Measurements on As2 Mg2 O7 (thortveitite type, C2/m) find a density of 3.982 g/cm³ (directly measured density).
Q: What does r²SCAN give for As2 Mg2 O7 in C2, #5?
A: The theoretical density is 3.97 g cm⁻³ and the cohesive energy of the solid is 4.69 eV per atom.

Q: What does r²SCAN give for Ti6BN3 in P21/m?
A: The theoretical density is 4.96 g cm⁻³, the E_hull (compound itself excluded from the hull) is 97 meV per atom, the cohesive energy of the solid is 6.22 eV per atom and the N(EF) is 0.48 per eV per atom.

Task: estimate the r²SCAN result for W2Be3Si in Cmcm.
Answer: theoretical density 10.72 g cm⁻³, E_hull (compound itself excluded from the hull) 34 meV per atom, cohesive energy of the solid 5.62 eV per atom and N(EF) 0.33 per eV per atom

As measured, MgH2 (P42/mnm) has a cohesive energy of 658.3 kJ/mol, or 2.274 eV per atom (enthalpy of atomisation at 298 K). As measured, MgH2 (tetragonal, P42/mnm) has a density of 1.45 g/cm³ (298 K).
Task: estimate the r²SCAN+rVV10 result for MgH2 in P-3m1.
Answer: theoretical density 1.27 g cm⁻³ and cohesive energy of the solid 2.36 eV per atom